At the DFT (r2SCAN) level, NbNiAs (Pnma, #62) shows a density of states N(E) averaged over approximately EF ± 0.4 eV of 0.368 states/eV per atom.
At the DFT (PBEsol) level, the (11-20) surface of Hf2ZrC2N (P-3m1) (4.9 Å film) shows a workfunction of 3.50 eV.
According to optB88-vdW, the (11-20) surface of LaIrAs2 (R-3m, #166) (film 8.1 angstroms in thickness) (remark: doubtful) has a density of states N(E) averaged over approximately EF ± 0.2 eV of 0.473 states/eV per atom.
At the hybrid DFT (HSE06) level, a S_Te center in stannite-type Cu2HgSnTe4 (1/16 substitution) shows a substitution energy E_sub of -0.02 eV.
According to PET-OMat-S+D3(BJ) (machine-learned potential), the (100) surface of Ba2InO3Br (P4/nmm, #129) (film 6.4 angstroms in thickness) has a γ_surf of 0.85 J/m^2.
At the SOGGA level, CrPt5As (P4/mmm, #123) shows a density of states N(E) averaged over approximately EF ± 0.4 eV of 0.767 states/eV per atom, a near-EF spin polarization of 68.13 % and a maximum site-projected spin moment of 2.879 Bohr magnetons.
At the DFT (PBEsol) level, Cs3RbPd2H8 (P-4, #81) shows a Hill shear modulus of 5.37 GPa, a modulus of elasticity (Hill average) of 14.22 GPa, a max. Γ phonon freq. (computed cell) of 1854 cm^-1, an enthalpy of mixing ΔH_mix from the P42/mnm end members Cs2PdH4 and Rb2PdH4 of 1.997 meV atom⁻¹, a Poisson's ratio νH in the Hill approximation of 0.324 and a longitudinal wave speed cL in a polycrystal of 2.358 km/s.
At the DFT (PBEsol) level, a Ru_In center in InGaO3 II (1/6 substitution) shows a substitution energy E_sub of 2.63 eV.
According to PBEsol+DMFT, Heusler Rh2NiSn has a highest long-lived on-site d-electron moment in the paramagnetic (PM) phase of 0.771 Bohr magnetons and a maximum short-time (τ = 0) d-shell moment of 1.155 Bohr magnetons.
At the BEEF-vdW level, Ca2Pt4Al3Si (P-4m2, #115) shows a density of states N(E) averaged over approximately EF ± 0.4 eV of 0.490 states/eV per atom.
According to DFT (PBEsol), the (11-20) surface of Mg4IrPtSi2 (P-6m2) (4.2 Å film) has a calculated bandgap energy of 0.00 eV.
At the DFT (r2SCAN) level, the (010) surface of SrPd2Al (Pmmn, #59) (film 3.4 angstroms in thickness) shows a γ_surf of 1.30 J/m^2.
At the DFT (PBEsol) level, Pb substituting for Bi (site 2 of 2) in ScBi2InO6 (R3) (1 in 8) shows a total spin moment ms of the cell of 1 Bohr magnetons and a maximum site-projected spin moment of 0.165 Bohr magnetons.
According to DFT (LDA), the (110) surface of MoReS2Te2 (Imm2, #44) (film 10.0 angstroms in thickness) has a conduction band minimum below the vacuum level of 4.65 eV.
At the DFT (r2SCAN) level, the (10-10) surface of CaVGe3 (P63/mmc) (21.3 Å film) shows a workfunction of 4.13 eV.
According to hybrid DFT (HSE06), a neutral Al_Zr center in Zr2TiAl3 (P63/mmc, #194) (36-site supercell) has a density of states N(E) averaged over approximately EF ± 0.4 eV of 0.582 states/eV per atom.
At the DFT (r2SCAN) level, ordered In0.75Ga0.25Sb (Cm, #8) shows an a of 7.906 Å, a unit-cell parameter b of 4.567 Å and a cell parameter along the c axis of 29.96 Å.
According to DFT (r2SCAN), a neutral V_As center (site 1 of 2) in Al3P2As (Pm, #6) (48-atom host supercell, chemical potentials taken from the elemental phases) has an energy of formation of 4.39 eV.
According to PBEsol+DMFT, a Pd_Ni center (site 3 of 3) in Pt6Ni5P (Immm, #71) (20% Pd-doped) has a highest long-lived on-site d-electron moment in the paramagnetic (PM) phase of 0.578 Bohr magnetons and a maximum short-time (τ = 0) d-shell moment of 1.060 Bohr magnetons.
According to DFT (PBEsol), Cs2BiF6 (Fm-3m, #225) has a volume of 22.4 Å^3/atom.
According to BLYP, NbSi4C5 (I-4m2, #119) has a density of states N(E) averaged over approximately EF ± 0.4 eV of 0.299 states/eV per atom.
According to r2SCAN-L, InRhF6 (C2/m) (remark: doubtful) has a conduction-band effective mass of 2.07 mₑ.
At the PET-OMat-S (machine-learned potential) level, CaCo2Si2N (I4/mmm) shows an elastic tensor component C44 of 63.02 GPa, a Poisson's ratio νH in the Hill approximation of 0.300, a longitudinal wave speed cL in a polycrystal of 7.107 km/s, an isotropic aggregate VS of 3.796 km/s and a θD from elastic constants of 526.2 K.
At the DFT (r2SCAN) level, ordered Sn0.125Ge0.25Si0.625 (Pmm2, #25) shows an a of 3.979 Å, a unit-cell parameter b of 3.982 Å and a cell parameter along the c axis of 11.30 Å.
At the r2SCAN+SOC level, the (110) surface of AgCu2 (I4/mmm, #139) (film 9.6 angstroms in thickness) shows a calculated bandgap energy of 0.00 eV.
According to HISS+SOC, the (010) surface of InAlPSb (Cc, #9) (film 12.7 angstroms in thickness) has a calculated bandgap energy of 1.69 eV.
According to v2-sregTM, the (101) surface of BaPbCl4 (P4/mmm, #123) (film 16.3 angstroms in thickness) has a calculated bandgap energy of 3.39 eV.
At the DFT (r2SCAN) level, a neutral v_Se center (next to 1 Fe and 2 V) in V3FeGaSe8 (R3m, #160) (26-atom host supercell, chemical potentials taken from the elemental phases) (remark: doubtful: the cells may differ in a second way, such as a distortion that only some of them made, so their differences needn't come from the stated change) shows an energy of formation of 1.60 eV.
According to hybrid DFT (HSE06), a film with its surfaces parallel to the (100) planes of BaMg2Ge2 (ca. 9 Å thick, outermost magnesium exchanged for cadmium) (remark: doubtful: this k-mesh is coarse for a metal) has a workfunction of 3.26 eV.
According to hybrid DFT (HSE06), the (110) surface of Sc2IrAg (Fm-3m) (9.3 Å film) has a workfunction of 3.74 eV.
According to DFT (r2SCAN), TaTiSi2 (R-3m, #166) has an a of 3.604 Å, a cell parameter along the c axis of 17.77 Å, a mass per unit volume of 7.103 g cm⁻³, a mean nearest-neighbor separation of 2.546 Å and a shortest interatomic distance of 2.538 Å.
At the hybrid DFT (HSE06) level, YCuS2 (Pnma, #62) shows a calculated bandgap energy of 2.79 eV.